First-principles data

monoclinic PtTaTe4 (space group P2/m) by rVV10 → formation energy -0.18 eV per atom
orthorhombic Ti2NbHfSi4 (space group Pmmm) by PET-OMAD-S (machine-learned potential) → formation energy -0.53 eV per atom